Formula & Method & net change in energy since the start [eV] \\
\hline
Si: the Si(001) surface with 1 C, 1 O and 1 H added, structure e5b9de & PBEsol & 1.27 \\